Simulation summary

Formula & System & Functional & Remark & Result \\
\hline
bare Ru(0001) & reaction HfCp(NMe2)3 → C11H22HfN3* + H* (by C-H scission; HfCp(NMe2)3 = (cyclopentadienyl)tris(dimethylamido)hafnium) at a full inhibitor layer of ethanethiol (bound by EtSH → C2H5S* + ½ H2; 6.3 per nm²), less one molecule per cell,, 1.57 nm² cell, gas at 10 Pa & transition-state theory on optB88-vdW//r²SCAN+rVV10 & not checked against measurements; an unconfirmed saddle; the inhibitors move aside, over an unknown barrier; with estimated vibrations & Arrhenius activation energy at 250 °C, relative to the adsorbed state 1.72 eV; base-10 logarithm of the unimolecular rate constant from the adsorbed state in s⁻¹ at 250 °C -8.2; log10 of the reactive sticking probability at 250 °C -20.2 \\
bare TiN(100) & reaction benzotriazole → C6H5N3* (with its ring open), 1.16 nm² cell, gas at 10 Pa & transition-state theory on r²SCAN+rVV10 & this method missed its lab check on sticking probabilities & Arrhenius activation energy at 250 °C, relative to the adsorbed state 0.24 eV; log10 of the attempt frequency for reaction from the adsorbed state in s⁻¹ at 250 °C 13.2; base-10 logarithm of the unimolecular rate constant from the adsorbed state in s⁻¹ at 250 °C 10.9; log10 of the reverse rate constant in s⁻¹ at 250 °C 5.3; log10 of forward reaction events per site per second at 250 °C, disregarding the reverse reaction 4.3 \\
amorphous SiO2 with 4.1 OH per 100 Å² of surface & reaction [C4H7O2]* + HfCl4 → Cl* + [C4H7O2]HfCl3 at a full inhibitor layer of butanoic acid (bound by nPrCOOH + OH* → C4H7O2* + H2O; 3.4 per nm²), lateral cell area 1.45 nm², under 10 Pa of gas & transition-state theory on rev-vdW-DF2//r²SCAN+rVV10 & not checked against measurements; an unconfirmed saddle; one patch of a glass that a learned potential made; the slab has a lower form; with estimated vibrations & Arrhenius activation energy at 250 °C, relative to the adsorbed state 1.54 eV; base-10 logarithm of the unimolecular rate constant from the adsorbed state in s⁻¹ at 250 °C -1.7; log10 of the reverse rate constant in s⁻¹ at 250 °C 1.3; log10 of the reactive sticking probability at 250 °C -6.5 \\
pristine Mo(110) & reaction Mo(PhEt)2 → C16H19Mo* + H* (by C-H scission; Mo(PhEt)2 = bis(ethylbenzene)molybdenum) at a full inhibitor layer of butanethiol (bound by BuSH → C4H9S* + ½ H2; 5.9 per nm²), lateral cell area 1.54 nm², under 10 Pa of gas & transition-state theory on rev-vdW-DF2//r²SCAN+rVV10 & not checked against measurements; from a constrained structure, not a true saddle; the inhibitors move aside, over an unknown barrier; with estimated vibrations & Arrhenius activation energy at 250 °C, relative to the adsorbed state 4.45 eV; base-10 logarithm of the unimolecular rate constant from the adsorbed state in s⁻¹ at 250 °C -30.4 \\